Computed values

γ-VH2 in Fm-3m was studied in PBE, where its formation energy equals -0.2 eV/atom.
NiCl3 in P-1 was studied in r²SCAN+rVV10, where its formation energy equals -0.8 eV/atom.